Simulation summary

Formula & Case & Method & Remark & ¹⁷O C_Q magnitude (mean of 19 sites) [MHz] & Smallest magnitude of C_Q = e²qQ/h for ¹⁷O among 19 sites [MHz] & Largest absolute ¹⁷O quadrupole coupling constant C_Q among 19 sites [MHz] & Variability (1 SD) in the magnitude of the ¹⁷O QCC (C_Q) across 19 sites [MHz] \\
\hline
a-InGaZnO$_{4}$ obtained at a quenching rate of 3 K ps⁻¹ & O atom (of those within 4 Å) whose 1s level changes most at an O vacancy holding one H (charge -1; with two electrons trapped on metals) & r2SCAN & such values missed their lab check; a learned potential made the glass; some sites may ionize in a larger cell; some sites include a lasting rearrangement of the glass; most sites are probably less stable than at charge +1 & 4.29 & 2.10 & 6.23 & 1.28 \\